{"compound": "SiO2/4H-SiC(11-20) interface with one nearby C atom replaced by Si", "system": "at a depth of 3.7 Å in the 4H-SiC from interface 2, site bound to 4 Si", "method": "HISS", "remark": "one site in one model; includes a wider rearrangement of the stack; not converged with the cell's size; its depth differs with its charge; the same calculation in HSE06 missed its lab check", "transition level above valence band of 4H-SiC (+4/+3) [eV]": 1.04, "transition level above valence band of 4H-SiC (+3/+2) [eV]": 1.11, "transition level above valence band of 4H-SiC (+2/0) [eV]": 1.82}